Relaxed structures from a DFT study of these cases:
- solid Cu3(C11H24N3)2(NMe2) (C11H24N3 has SMILES CN(C)C(=NC(C)(C)C)[N-]C(C)(C)C); molecular crystal
- gaseous Cu3(C11H24N3)2(NMe2) (C11H24N3 has SMILES CN(C)C(=NC(C)(C)C)[N-]C(C)(C)C)

They can include metastable forms, forms that only their symmetry keeps from distorting, and reference structures, such as a clean host or a free molecule. Many lattices were held, and may come from another functional.

The crystal (Cu3C24H54N7), relaxed in rev-vdW-DF2 with the lattice free:
{"group": "P2_1/c", "cell": {"a": 13.57, "b": 15.569, "c": 19.02, "beta": 130.37}, "sites": [["C", "4e", 0.018, 0.1594, 0.8557], ["C", "4e", 0.045, 0.0027, 0.4027], ["C", "4e", 0.0924, 0.6107, 0.5859], ["C", "4e", 0.094, 0.2071, 0.0081], ["C", "4e", 0.1228, 0.1068, 0.2528], ["C", "4e", 0.1424, 0.622, 0.9984], ["C", "4e", 0.1676, 0.704, 0.1947], ["C", "4e", 0.1797, 0.0177, 0.9804], ["C", "4e", 0.193, 0.734, 0.7677], ["C", "4e", 0.2137, 0.7103, 0.3433], ["C", "4e", 0.2309, 0.081, 0.9488], ["C", "4e", 0.2678, 0.1292, 0.3141], ["C", "4e", 0.2696, 0.028, 0.9015], ["C", "4e", 0.3089, 0.0163, 0.7165], ["C", "4e", 0.3182, 0.6827, 0.8132], ["C", "4e", 0.3255, 0.0711, 0.2835], ["C", "4e", 0.3313, 0.1087, 0.4148], ["C", "4e", 0.3421, 0.2407, 0.7813], ["C", "4e", 0.353, 0.1273, 0.0316], ["C", "4e", 0.3687, 0.1123, 0.6456], ["C", "4e", 0.3736, 0.1027, 0.7285], ["C", "4e", 0.4412, 0.7156, 0.0791], ["C", "4e", 0.4857, 0.5958, 0.6807], ["C", "4e", 0.4962, 0.7005, 0.2291], ["Cu", "4e", 0.0603, 0.6372, 0.8164], ["Cu", "4e", 0.1202, 0.1409, 0.6654], ["Cu", "4e", 0.1762, 0.2042, 0.8156], ["H", "4e", 0.0196, 0.0273, 0.444], ["H", "4e", 0.0267, 0.5273, 0.1682], ["H", "4e", 0.0395, 0.2493, 0.5183], ["H", "4e", 0.0461, 0.5685, 0.5251], ["H", "4e", 0.0721, 0.6732, 0.1561], ["H", "4e", 0.0728, 0.1216, 0.1799], ["H", "4e", 0.0775, 0.1457, 0.2737], ["H", "4e", 0.0851, 0.5083, 0.4205], ["H", "4e", 0.1093, 0.0381, 0.2593], ["H", "4e", 0.1143, 0.6029, 0.0394], ["H", "4e", 0.1298, 0.6682, 0.3139], ["H", "4e", 0.1408, 0.0299, 0.433], ["H", "4e", 0.1457, 0.5703, 0.6479], ["H", "4e", 0.1503, 0.6926, 0.0005], ["H", "4e", 0.1537, 0.1652, 0.0699], ["H", "4e", 0.1585, 0.2464, 0.0052], ["H", "4e", 0.1624, 0.6518, 0.5895], ["H", "4e", 0.1701, 0.0465, 0.0284], ["H", "4e", 0.1725, 0.7348, 0.1451], ["H", "4e", 0.1852, 0.5066, 0.3412], ["H", "4e", 0.2075, 0.0152, 0.6516], ["H", "4e", 0.2259, 0.7484, 0.8957], ["H", "4e", 0.2395, 0.5943, 0.033], ["H", "4e", 0.2414, 0.6529, 0.2297], ["H", "4e", 0.2474, 0.5367, 0.5162], ["H", "4e", 0.2671, 0.1145, 0.5811], ["H", "4e", 0.2882, 0.0883, 0.2137], ["H", "4e", 0.2891, 0.1497, 0.4367], ["H", "4e", 0.2966, 0.0044, 0.2813], ["H", "4e", 0.3007, 0.6699, 0.3777], ["H", "4e", 0.307, 0.0709, 0.8773], ["H", "4e", 0.3104, 0.0043, 0.7743], ["H", "4e", 0.3142, 0.0409, 0.4211], ["H", "4e", 0.3144, 0.645, 0.7626], ["H", "4e", 0.3317, 0.1659, 0.0687], ["H", "4e", 0.3347, 0.6381, 0.865], ["H", "4e", 0.3454, 0.5192, 0.45], ["H", "4e", 0.3515, 0.7495, 0.5517], ["H", "4e", 0.3603, 0.5366, 0.2137], ["H", "4e", 0.3896, 0.1708, 0.0073], ["H", "4e", 0.402, 0.7264, 0.8484], ["H", "4e", 0.4105, 0.7364, 0.2088], ["H", "4e", 0.4141, 0.6475, 0.0575], ["H", "4e", 0.4156, 0.0568, 0.6416], ["H", "4e", 0.4179, 0.1706, 0.6498], ["H", "4e", 0.4224, 0.6474, 0.6705], ["H", "4e", 0.4239, 0.2101, 0.197], ["H", "4e", 0.4299, 0.0809, 0.0805], ["H", "4e", 0.4317, 0.0724, 0.331], ["H", "4e", 0.4364, 0.1196, 0.4625], ["H", "4e", 0.4448, 0.5347, 0.6811], ["H", "4e", 0.4703, 0.6314, 0.2177], ["H", "4e", 0.4791, 0.7423, 0.0473], ["H", "4e", 0.4819, 0.5948, 0.621], ["N", "4e", 0.0058, 0.1594, 0.9229], ["N", "4e", 0.0477, 0.5919, 0.9027], ["N", "4e", 0.0834, 0.6752, 0.7337], ["N", "4e", 0.1341, 0.1449, 0.8791], ["N", "4e", 0.2726, 0.2232, 0.3014], ["N", "4e", 0.2941, 0.171, 0.7263], ["N", "4e", 0.4642, 0.2262, 0.322]]}

A free molecule (24 C, 3 Cu, 54 H and 7 N atoms), relaxed in rev-vdW-DF2:
88
pbc="F F F"
H 3.427 -2.521 -0.057
H 4.136 -3.605 1.178
H 4.952 -2.07 0.772
H 3.082 -1.321 3.921
H 4.728 -1.534 3.26
H 3.748 -2.968 3.669
H -0.002 0.674 -4.201
H -0.881 1.85 -5.225
H -1.349 0.127 -5.25
H -3.843 1.732 -2.974
H -3.669 0.962 -4.577
H -3.193 2.668 -4.36
H 1.516 1.918 -0.647
H 3.019 2.751 -0.142
H 1.8 2.258 1.08
H 4.206 -0.675 -1.028
H 4.321 1.065 -1.382
H 2.851 0.156 -1.838
H 3.593 0.905 2.362
H 4.754 -0.084 1.43
H 4.656 1.662 1.152
H -0.609 -2.407 -0.48
H -1.812 -3.402 -1.358
H -2.336 -1.969 -0.414
H -0.082 -1.549 -4.099
H -0.468 -3.143 -3.409
H 0.711 -2.077 -2.591
H -3.474 -0.969 -2.51
H -3.015 -2.547 -3.192
H -2.624 -1.065 -4.078
H -1.617 -2.277 3.005
H -1.339 -4.04 3.096
H -1.193 -3.189 1.53
H 1.233 -4.014 1.198
H 0.777 -4.987 2.617
H 2.308 -4.096 2.621
H 1.695 -2.73 4.741
H 0.233 -3.73 4.884
H 0.094 -1.95 4.83
H -1.291 3.845 0.611
H 0.223 3.712 -0.325
H -0.783 5.184 -0.458
H -3.617 3.767 -2.351
H -2.932 5.185 -1.529
H -3.52 3.798 -0.571
H 0.112 3.288 -2.871
H -0.627 4.907 -2.804
H -1.421 3.618 -3.724
H -3.457 -0.393 2.075
H -3.222 0.08 3.785
H -4.033 1.199 2.65
H -2.399 2.951 3.201
H -0.65 2.608 3.031
H -1.59 1.833 4.34
C 1.955 -1.267 1.607
C -1.504 1.023 -2.169
N 3.161 -1.9 1.917
N -1.89 1.215 -3.497
N 1.899 -0.367 0.605
N -0.951 -0.144 -1.784
N 0.826 -1.542 2.286
N -1.661 1.993 -1.248
C 3.96 -2.547 0.901
C 3.698 -1.94 3.257
C -0.989 0.945 -4.594
C -3.208 1.676 -3.866
C 2.292 1.971 0.137
C 3.635 0.262 -1.069
C 4.059 0.763 1.374
C -1.545 -2.373 -1.065
C -0.234 -2.096 -3.158
C -2.691 -1.5 -3.074
C -1.007 -3.108 2.61
C 1.261 -4.05 2.3
C 0.647 -2.815 4.429
C -0.81 4.088 -0.352
C -3.003 4.086 -1.5
C -0.847 3.827 -2.813
C 2.987 0.603 0.284
C -1.359 -1.481 -2.308
C 0.488 -2.862 2.898
C -1.596 3.46 -1.521
C -3.219 0.45 2.739
C -1.624 2.161 3.281
N -1.917 1.034 2.383
Cu 0.278 -0.15 -0.345
Cu -0.516 -0.229 2.216
Cu -1.703 1.426 0.543

A free molecule (24 C, 3 Cu, 54 H and 7 N atoms), relaxed in rev-vdW-DF2:
88
pbc="F F F"
H 3.444 -2.461 -0.13
H 4.185 -3.558 1.074
H 4.978 -2.008 0.681
H 3.833 -2.966 3.582
H 3.152 -1.332 3.873
H 4.79 -1.514 3.182
H -0.016 0.746 -4.169
H -0.913 1.922 -5.177
H -1.345 0.191 -5.237
H -3.249 2.674 -4.315
H -3.888 1.7 -2.95
H -3.686 0.962 -4.565
H 1.474 1.964 -0.617
H 2.975 2.807 -0.121
H 1.782 2.277 1.111
H 4.188 -0.591 -1.086
H 4.275 1.156 -1.414
H 2.809 0.236 -1.858
H 3.614 0.928 2.34
H 4.768 -0.035 1.374
H 4.649 1.714 1.124
H -0.577 -2.413 -0.508
H -1.754 -3.418 -1.41
H -2.313 -2.012 -0.445
H -0.046 -1.481 -4.107
H -0.4 -3.095 -3.446
H 0.749 -2.015 -2.603
H -3.461 -1.005 -2.531
H -2.961 -2.558 -3.241
H -2.598 -1.051 -4.095
H 1.792 -2.773 4.689
H 0.341 -3.787 4.837
H 0.186 -2.008 4.816
H -1.553 -2.329 3.017
H -1.252 -4.09 3.062
H -1.141 -3.201 1.515
H 2.387 -4.092 2.538
H 1.289 -4 1.133
H 0.867 -5.001 2.544
H -1.403 3.807 0.689
H 0.121 3.711 -0.236
H -0.907 5.169 -0.356
H -3.705 3.73 -2.289
H -3.055 5.145 -1.433
H -3.622 3.726 -0.508
H 0.035 3.338 -2.794
H -0.74 4.938 -2.702
H -1.5 3.648 -3.65
H -3.432 -0.501 2.11
H -3.194 -0.036 3.822
H -4.044 1.071 2.704
H -2.453 2.86 3.258
H -0.697 2.566 3.067
H -1.603 1.754 4.378
C 1.987 -1.251 1.578
C -1.538 1.026 -2.141
N 3.204 -1.876 1.859
N -1.92 1.235 -3.468
N 1.905 -0.337 0.591
N -0.961 -0.135 -1.775
N 0.871 -1.551 2.269
N -1.72 1.975 -1.204
C 3.993 -2.497 0.819
C 3.764 -1.932 3.189
C -1.007 1.003 -4.564
C -3.246 1.673 -3.839
C 2.262 2.013 0.155
C 3.604 0.34 -1.102
C 4.064 0.806 1.342
C -1.51 -2.389 -1.098
C -0.192 -2.046 -3.177
C -2.662 -1.507 -3.1
C 0.739 -2.861 4.392
C -0.939 -3.143 2.594
C 1.334 -4.053 2.233
C -0.917 4.071 -0.266
C -3.104 4.044 -1.427
C -0.937 3.854 -2.732
C 2.976 0.652 0.268
C -1.336 -1.472 -2.324
C 0.558 -2.885 2.863
C -1.684 3.448 -1.451
C -3.211 0.343 2.78
C -1.656 2.091 3.323
N -1.928 0.964 2.417
Cu 0.271 -0.135 -0.34
Cu -0.496 -0.261 2.227
Cu -1.742 1.38 0.579
